Q: What does RPBE//rev-vdW-DF2 give for the reaction Mo(CO)6* → Mo(CO)5* + CO* on Mo(110) precovered with 4.6 H per nm² (1.75 nm² cell) (remark: the top lies below the separated reactants or products)?
A: The energy barrier for the surface reaction from the adsorbed initial state is -0.01 eV, the TS energy vs. gas-phase reactant is -2.12 eV and the change in transition-state energy from the clean surface, with both energies relative to the gas is 0.02 eV.

Task: estimate the r2SCAN+rVV10//rev-vdW-DF2 result for the reaction BHOC(CF3)(CHC(CF3)(O))* → BOC(CF3)(CHC(CF3)(O))* + H* on Ir(211) (remark: the same calculation in rev-vdW-DF2 missed its lab check).
Answer: energy barrier for the surface reaction from the adsorbed initial state 0.59 eV